Simulation summary

compound	space group	system	functional	result
Lu2MoO6	C2/c	-	r²SCAN+U	κL along a at 300 K (BTE, r2SCAN+U) 2.53 W m⁻¹ K⁻¹; b-axis κL at 300 K from the phonon BTE with r2SCAN+U 2.28 W m⁻¹ K⁻¹; κL along c at 300 K (r2SCAN+U, phonon BTE) 3.16 W m⁻¹ K⁻¹; r2SCAN+U Boltzmann-transport lattice thermal conductivity κl along the highest-κ direction at 300 K 3.38 W m⁻¹ K⁻¹; thermal-conductivity-weighted median phonon mean free path Λ50 at 300 K (Boltzmann transport, r2SCAN with Hubbard U) 21.9 nm; directionally averaged isotopically pure lattice thermal conductivity κ_lat at 300 K from the Boltzmann transport equation with r²SCAN+U 2.72 W m⁻¹ K⁻¹
SrGaAsO	P63mc	-	r²SCANh	V/N 21 Å³/atom
HgBeTe2	Pna2_1, #33	start: r²SCAN	G0W0 from r²SCAN	lowest direct r2SCAN+G0W0 bandgap 2.16 eV; r2SCAN-based G0W0 direct–fundamental gap difference 0.00 eV
CsXeF5	Pnma, #62	-	DD-r²SCANH with spin-orbit coupling	calculated electronic band gap 7.3 eV
Ti4VMo3C8	R-3m	-	linear response in r²SCAN	electron-phonon mass enhancement parameter λ at the r2SCAN level 0.80
MgW4O12	P1, #1	-	r²SCAN+U with the gap of HSE06, with independent particles	k_film(193 nm) 1.36; film refractive index at 193 nm 1.37
cubic CrN (211)	-	-	r2SCAN meta-GGA	surface energy γ 2.6 J/m2
Fe2CoRh	P4/mmm	-	r2SCAN meta-GGA	net magnetization 2.3 μB per atom